Formula, Case, Theory, Remark, Result
the reaction NH3* → NH2* + H* on Mo(110) precovered with 3.6 Br per nm², 1.12 nm² cell, harmonic transition-state theory on RPBE//rev-vdW-DF2, any barrier to entering the layer is left out, "common logarithm of the reaction probability per surface collision from the gas phase at 300 °C, layer blocking not included -5.3"
reaction Ru(EtCp)(dmpd)* → Ru(cyclo[C(CHCH3)CHCHCHCH])(dmpd)* + H* on Ru(0001) precovered with 0.6 dmpd per nm², "1.59 nm² cell, dmpd: 2,4-dimethylpentadienyl", harmonic transition-state theory on r2SCAN+rVV10//rev-vdW-DF2, "the same calculation in rev-vdW-DF2 missed its lab check on clean surfaces' barriers; any barrier to entering the layer is left out; may be too fast, as any rise to the separated fragments isn't counted", "common logarithm of the reaction probability per surface collision from the gas phase at 300 °C, layer blocking not included 0.0"
CH₃OH(ads) → CH₂OH(ads) + H(ads) on Rh(111) at a Cl precoverage of 6.0 nm⁻², periodic surface cell of 1.01 square nanometres, harmonic transition-state theory on rev-vdW-DF2, this method missed its lab check on clean surfaces' barriers; any barrier to entering the layer is left out, "common logarithm of the reaction probability per surface collision from the gas phase at 300 °C, layer blocking not included -4.1"
O–O bond breaking (O₂* → 2 O*) on Ir(111) at an acac precoverage of 1.9 per nm², "1.61 nm² cell, acac: acetylacetonate", harmonic transition-state theory on r2SCAN+rVV10//rev-vdW-DF2, "the same calculation in rev-vdW-DF2 missed its lab check on clean surfaces' barriers; the barrier may be too high, as the path starts above the reactants' lowest state; any barrier to entering the layer is left out", "common logarithm of the reaction probability per surface collision from the gas phase at 300 °C, layer blocking not included 0.0"
reaction Ni(tmeda)Cl2* → Ni(CH3N(CH2)CH2CH2N(CH3)CH3)Cl2* + H* on Al/Ni-terminated NiAl(110) precovered with 6.1 Cl per nm², "1.64 nm² cell, tmeda: tetramethylethylenediamine", harmonic transition-state theory on RPBE//rev-vdW-DF2, "the search may have missed a lower arrangement of the layer; the barrier may be too low, as DFT didn't follow the whole path; any barrier to entering the layer is left out; may be too fast, as any rise to the separated fragments isn't counted; may be bound too weakly, as this method favours another spin", "common logarithm of the reaction probability per surface collision from the gas phase at 300 °C, layer blocking not included -16.5"
Si₃H₈(ads) → SiH₃SiH₂SiH₂(ads) + H(ads) on Ni-terminated δ-Ni₂Si(100) (axes b < a < c), -, harmonic transition-state theory on rev-vdW-DF2, "this method missed its lab check on barriers; the barrier may be too low, as DFT didn't follow the whole path; it probably has a faster way to split", base-10 logarithm of the reactive sticking coefficient at 300 °C 0.0
reaction Cu(acac)2* → Cu(acac)* + acac* on Al-terminated θ-CuAl2(001) precovered with 1.1 acac per nm², "1.83 nm² cell, acac: acetylacetonate", harmonic transition-state theory on r2SCAN+rVV10//rev-vdW-DF2, "the same calculation in rev-vdW-DF2 missed its lab check on clean surfaces' barriers; the barrier may be far too high, as the path may not begin at the reactant's lowest pose; the surface itself rearranges; may be too fast, as any rise to the separated fragments isn't counted", "common logarithm of the reaction probability per surface collision from the gas phase at 300 °C, layer blocking not included 0.0"
the reaction MoO2Cl2* → MoOCl2* + O* on Si-terminated tetragonal MoSi2(112) precovered with 16.9 Si per nm², 1.24 nm² cell, harmonic transition-state theory on optB88-vdW//rev-vdW-DF2, "the same calculation in rev-vdW-DF2 missed its lab check on clean surfaces' barriers; the layer has a lower arrangement that the search missed; the saddle has no imaginary mode on a rigid slab; the surface itself rearranges; counts from the reactant's rearranged layer; the top may be too high, as its layer is in a higher form than the reactant's; the saddle is mainly another motion than the bond's breaking; may be too fast, as any rise to the separated fragments isn't counted; further bonds break past the saddle", base-10 logarithm of the reactive sticking coefficient at 300 °C 0.0
reaction NiCp2* → Ni(cyclo[CCHCHCHCH])(Cp)* + H* on Ni/Si-terminated NiSi(111) precovered with 1.9 (Cp) per nm², periodic surface cell of 1.54 square nanometres, harmonic transition-state theory on rev-vdW-DF2, "this method missed its lab check on clean surfaces' barriers; any barrier to entering the layer is left out; may be too fast, as any rise to the separated fragments isn't counted", "common logarithm of the reaction probability per surface collision from the gas phase at 300 °C, layer blocking not included -0.5"
scission of chemisorbed Si₃H₈ into adsorbed SiH₃SiH₂ and adsorbed SiH₃ on CsCl-type RuSi(110) with Ru/Si termination, -, harmonic transition-state theory on r2SCAN+rVV10//rev-vdW-DF2, "the same calculation in rev-vdW-DF2 missed its lab check on barriers; the barrier may be too low, as DFT didn't follow the whole path; it probably has a faster way to split", base-10 logarithm of the reactive sticking coefficient at 300 °C 0.0
reaction HCl* → Cl* + H* on Si-terminated CoSi2(111) precovered with 8.1 Cl per nm², periodic surface cell of 1.12 square nanometres, harmonic transition-state theory on RPBE//rev-vdW-DF2, "the barrier may be too high, as the path starts above the reactants' lowest state; the surface itself rearranges", "common logarithm of the reaction probability per surface collision from the gas phase at 300 °C, layer blocking not included -25.3"